We ran HSE06 hybrid DFT on a Ge dangling bond (backed by three Si) near the interface of SiO2 on relaxed Si0.75Ge0.25(001) (0.5 Å into the Si0.75Ge0.25 from interface 2, total charge 0, reaction: Ge• + HF → Ge-F + H) (remark: one path at one site in one model; not checked against measurements) and found that its reaction energy from separated reactants to separated products is 1.21 eV.